Calculated properties

Q: What does r2SCAN give for the 72 In atoms in amorphous In2O3 (defect-free, quenched sample 3) (remark: not checked against measurements; a learned potential made the glass)?
A: The initial-state σ(ΔE_B) of In 1s across atoms is 0.24 eV, the most negative In 1s core-level binding-energy shift from the average (initial-state approximation) is -0.59 eV and the max. initial-state In 1s BE shift (vs. the mean of these In atoms) is 0.57 eV.

Task: estimate the unimolecular rate theory on PBE0-D3(BJ) result for gaseous N(CH3)3 (partial pressure 10 Pa in 100 Pa of N2) (remark: the same calculation in ωB97M-V missed its lab check on main-group rates).
Answer: lg(k_upper / s⁻¹) at 100 °C, one-step unimolecular decomposition, sum over channels -24.4, lg(k_upper / s⁻¹) at 200 °C, one-step unimolecular decomposition, sum over channels -15.1, lg(k_upper / s⁻¹) at 300 °C, one-step unimolecular decomposition, sum over channels -9.0, lg(k_upper / s⁻¹) at 400 °C, one-step unimolecular decomposition, sum over channels -4.9 and lower bound on the temperature at which the total one-step unimolecular decomposition rate reaches 0.01 s⁻¹ 495 °C

Task: estimate the HSE06 on r²SCAN geometries result for a Zn atom (bonded to 5 O at 2.03 to 2.09 Å) in amorphous InGaZnO_x (In/Ga/Zn molar ratio 1/1/2) (pristine, quenched model 2) (remark: such values missed their lab check; a learned potential made the glass).
Answer: ⁶⁷Zn quadrupolar coupling constant C_Q 18.1 MHz

Task: estimate the optB88-vdW//rev-vdW-DF2 result for the elementary step CH2OH* → HCHO* + H* on Si-terminated MoSi2(10-11) (hexagonal phase) (remark: the same calculation in rev-vdW-DF2 missed its lab check; the surface itself rearranges).
Answer: energy barrier for the surface reaction from the adsorbed initial state 0.78 eV

Q: What does r²SCAN+rVV10 give for a single W adatom on Ir(111) under 3% of biaxial compression?
A: The nearest-neighbor Ir distance at the saddle point of the minimum-barrier hop is 2.30 angstrom, the saddle-point height over the outermost atom of the clean surface, lowest-energy hopping path is 1.83 angstrom, the Bader partial charge at the lowest-barrier hop's transition state is 0.84 e and the absolute Hirshfeld spin moment of the adatom at the saddle point of the easiest hop is 0.00 μ_B.

Task: estimate the scalar-relativistic ωB97M-V result for an isolated pair of neutral N and Mg atoms (lowest electronic state found, relative to the separate atoms) (remark: not checked against measurements).
Answer: E_int at R = 0.7 Å 82.07 eV, E_int at R = 0.8 Å 52.72 eV, E_int at R = 0.9 Å 35.42 eV, E_int at R = 1 Å 24.20 eV, E_int at R = 1.1 Å 16.37 eV and E_int at R = 1.2 Å 10.79 eV

Task: estimate the scalar-relativistic MP2 result for an isolated neutral H–Cu atom pair (lowest-lying state found, measured from the free-atom dissociation limit) (remark: not checked against measurements).
Answer: E_int at R = 0.25 Å 399.0 eV, E_int at R = 0.3 Å 255.7 eV, E_int at R = 0.35 Å 169.1 eV, E_int at R = 0.4 Å 115.2 eV, E_int at R = 0.45 Å 80.48 eV and E_int at R = 0.5 Å 57.46 eV

Q: What does r²SCAN+rVV10 give for isolated Bi atom on free-standing monolayer 1H-MoS2 containing a tilt grain boundary of misorientation angle 21.8° made of 5- and 7-membered rings with S-S homoelemental bonds (at its adsorption site) (remark: this method missed its lab check)?
A: The out-of-plane distance from the center plane of the sheet is 3.98 angstrom.